Crystal	Space group	Case	Functional	Remark	Total magnetic moment per cell [Bohr magnetons]	Maximum site-projected spin moment [Bohr magnetons]
In₃GaP₃Sb	Amm2, orthorhombic	neutral phosphorus-on-gallium antisite, 32-atom cell	HSE	doubtful	0.500	0.105
ilmenite-type lithium metaniobate	R3̄, rhombohedral	substitutional tin impurity at the niobium site, 1 in 8	LDA	-	1	0.215
Na₂GeSe₃	P2₁/c, monoclinic	substitutional bromine impurity at the selenium site (site 2 of 3), 1 in 24	r2SCAN+rVV10	-	1	0.223
ordered Mg₀.₅Zn₀.₅O	C222, orthorhombic	neutral zinc vacancy (site 1 of 2), 24-atom cell	LDA	-	2	0.496
intermetallic CaMn₂Bi₂	P3̄m1, trigonal	neutral manganese-on-bismuth antisite, 30-atom cell	GGA-PBEsol	doubtful: the moment doesn't fit the electron count, so bands are partly filled on this k-mesh	2.375	3.972
iron aluminum silicide (Fe₃Al₂Si₃)	P1̄, triclinic	substitutional sulfur impurity at the silicon site (11-fold site), 1 in 12	r2SCAN+rVV10	-	2	0.773
MgCdSTe	R3m, rhombohedral	substitutional silver impurity at the cadmium site (next to 1 S and 3 Te), 1 in 8	LDA	doubtful	0.357	0.042
chalcopyrite CuBS₂	-	substitutional titanium impurity at the copper site, 1 in 10	GGA-PBEsol	-	2.926	1.434
potassium zinc phosphide (KZnP)	P6₃/mmc, hexagonal	substitutional selenium impurity at the phosphorus site, 1 in 8	GAM	doubtful	0.316	0.005
thallium iron chloride (Tl₃FeCl₅)	Fmmm, orthorhombic	neutral thallium vacancy (9-fold site), 36-atom cell	LDA	-	17	3.430
β-sodium azide	-	neutral sodium self-interstitial, 32-atom cell	r²SCAN	-	1	0.072
hexagonal cadmium(II) telluride	-	substitutional tantalum impurity at the cadmium site, 1 in 18	HSE03	-	3	1.342